Simulation summary

We ran DFT-r2SCAN on oxygen interstitial close to the amorphous Al2O3/amorphous InGaZnO4 interface (1.5 Å into the amorphous InGaZnO4 from interface 2, bonded to 1 In + 2 O at charge +2, bonded to 1 Al + 1 Ga + 1 In + 1 Zn at charge -2) (remark: one site in one model; a metastable level in HSE06; the glass itself may hold the carrier; its depth differs with its charge; the same calculation in HSE06 missed its lab check) and found that its E(0/-1) − EV, with EV of amorphous InGaZnO4 is 0.76 eV.
When Al_Ga-F complex near the a-HfO2/a-InGaZnO4 interface (d_int = 1.0 Å (in a-InGaZnO4, from interface #1)) is calculated with DFT-r2SCAN (remark: one site in one model; a metastable level in HSE06; the glass itself may hold the carrier; the passivant doesn't stay bonded at the defect; includes a wider rearrangement of the stack; involves a charge at which the stack's own anions bond to each other; the same calculation in HSE06 missed its lab check), the E(+1/0) − EV, with EV of amorphous InGaZnO4 is 1.31 eV.
We ran DFT-r2SCAN on near-interface Fe_Ga in an a-SiO2/a-InGaZnO4 stack (d_int = 2.6 Å (in a-InGaZnO4, from interface #1)) (remark: one site in one model; one charge is only metastable; the glass itself may hold the carrier) and found that its E(+2/+1) − EV, with EV of amorphous InGaZnO4 is -0.05 eV.